DFT results

| crystal | symmetry | system | theory | remark | result |
|---|---|---|---|---|---|
| Hf2Ti2O | P4/mmm | +2% uniaxial strain along [110] | r2SCAN | - | volume per atom 16.3 Å³/atom |
| lead magnesium tin telluride (Pb2MgSnTe4) | R3m | +2% (11-20) biaxial strain, out-of-plane dimension fixed | r2SCAN | - | lowest optical phonon frequency at Γ (imaginary shown as negative) 27.49 cm⁻¹ |
| intermetallic TaPd | P4/nmm | -1.6% axial strain in the [100] direction | EAM (force field) | - | E_strain 0.701 meV atom⁻¹; uniaxial stress (tension positive) -0.797 GPa |
| CsAgAsCl6 | C2 | - | r²SCAN+SOC | doubtful: the average over energy may be far from the value at the Fermi level itself, and can even change the other way | average DOS within approximately ±0.2 eV of the Fermi level 0.580 states/eV per atom |
| intermetallic BaAgZn2Ga | Imm2 | pressurized to 2 GPa | r2SCAN | - | volume per atom 21.8 Å³/atom |
| thortveitite (Sc2Si2O7) | C2/m | -3% biaxial strain in the (100) plane | r²SCAN+D3(BJ)-ATM | - | E_strain 17.04 meV atom⁻¹; average in-plane stress (tensile positive) -8.019 GPa |
| intermetallic SrZn2CdGa | I4mm | - | r²SCAN-L | - | average DOS within approximately ±0.2 eV of the Fermi level 0.438 states/eV per atom |
| GaPS2Se2 | P1 | - | PBEsol | doubtful | reciprocal of the direction-averaged inverse hole effective mass 0.663 m_e |
| intermetallic LaScPt2Zn | I-4m2 | +3% (001) biaxial strain, out-of-plane dimension fixed | HSE06 | - | average DOS within approximately ±0.2 eV of the Fermi level 0.564 states/eV per atom; E_strain 23.96 meV atom⁻¹; average in-plane stress (tensile positive) 5.645 GPa |
| CuHg2BS4 | I-4 | +1.5% uniaxial strain along [100] | HSE06 | - | calculated direct band gap 1.254 eV; E_strain 0.858 meV atom⁻¹; uniaxial stress (tension positive) 0.955 GPa |
| Ni5Au | P4/mmm | - | PET-OMat-S (machine-learned potential) | - | elastic modulus C44 97.27 GPa; Voigt-Reuss-Hill Poisson ratio ν_VRH 0.348; longitudinal wave velocity of the polycrystalline aggregate 4.899 km/s; polycrystalline transverse sound velocity 2.365 km/s; Θ_D (elastic) 345.4 K |
| In3NAsSb | P3m1 | +1% axial strain in the [1-100] direction | r2SCAN | - | volume per atom 25.9 Å³/atom |
| Sn3Si2Ge | Imm2 | -1% biaxial strain in the (001) plane | HSE06 | - | lowest optical phonon frequency at Γ (imaginary shown as negative) 64.66 cm⁻¹ |
| ordered AlP0.25As0.75 | C2/m | - | PET-OMat-S (machine-learned potential) | - | Θ_D (elastic) 420.2 K |
| ScInAl2N4 | R-3m | -3.6% biaxial strain in the (0001) plane, other dimensions held | PBEsol | - | calculated direct band gap 2.066 eV |
| francium osmium fluoride (FrOsF6) | R-3m | - | r²SCAN+D3(BJ)-ATM | - | magnetic moment 0.38 μB/atom |
| YNbN2 | R-3m | - | r²SCAN+SOC | - | volume per atom 12.3 Å³/atom |
| intermetallic Ba2SrCaCu | P4/mmm | lattice parameters set to Ba2SrCaAg values | r2SCAN | - | average DOS within approximately ±0.2 eV of the Fermi level 0.987 states/eV per atom; Drude plasma energy ħω_p averaged over directions 2.301 eV; free-carrier plasma energy in the ab plane 2.342 eV; c-axis Drude plasma frequency 2.217 eV; ρ_0λ averaged over transport directions 37.89 10⁻¹⁶ Ω m²; ρ_0λ within the basal plane 38.05 10⁻¹⁶ Ω m² |
| 4Hb-TaS2 | P63/mmc | +1% (0001) biaxial strain, out-of-plane dimension fixed | r²SCAN+D3(BJ)-ATM | - | average DOS within approximately ±0.4 eV of the Fermi level 0.532 states/eV per atom; E_strain 3.055 meV atom⁻¹; average in-plane stress (tensile positive) 2.444 GPa |
| lanthanum platinum silver silicide (LaPt2AgSi2) | P-3m1 | - | OFR2 | - | average DOS within approximately ±0.2 eV of the Fermi level 0.531 states/eV per atom |
| yttrium ruthenium phosphide (Y2RuP) | Amm2 | - | HSE06 | - | formation enthalpy -1.05 eV atom⁻¹ |
| beryllium cadmium sulfide (BeCd4S5) | I-4 | pressurized to 1 GPa | PBEsol | - | volume per atom 21.7 Å³/atom |
| InAl5As3Bi3 | P3m1 | lattice parameters set to InAl5As3Sb3 values | r2SCAN | - | calculated direct band gap 0.148 eV |
| titanium molybdenum selenide (TiMoSe4) | P-6m2 | - | BEEF-vdW | - | formation enthalpy -0.79 eV atom⁻¹ |